formula & symmetry & method & result \\
\hline
Zn2CrTa2O8 & C2/c & r2SCAN+U & magnitude of the Cr spin magnetic moment with spin-orbit coupling 3.08 Bohr magnetons \\
Ca$_{4}$FeSn$_{8}$ & Pmm2 & r2SCAN & magnitude of the Fe spin magnetic moment with spin-orbit coupling 2.53 Bohr magnetons \\